GGA-PBEsol predicts that Na2Hf2O5 [C2/m] has a min. optical phonon freq. at Γ (imag. as negative) of 40.86 cm-1, a mean high-frequency relative permittivity of 3.075 and a directionally averaged long-wavelength refractive index of 1.753.
HSE gives NaScSeTe [R3m, #160] an enthalpy of formation of -1.58 eV atom⁻¹.
GGA-PBEsol predicts that intermetallic YAg4Al [F-43m, #216] has a polycrystalline shear modulus in the Voigt-Reuss-Hill approximation of 41.37 GPa, an E_VRH of 109.5 GPa, an elastic stiffness constant C11 of 143.9 GPa, an elastic stiffness constant C12 of 83.18 GPa, an elastic stiffness constant C44 of 50.90 GPa and a Poisson's ratio from the Hill-averaged bulk and shear moduli of 0.324.
HSE predicts that intermetallic Hf2Ni [I4/mcm, #140] has a N(E) within ~0.2 eV of EF of 0.421 states/eV per atom.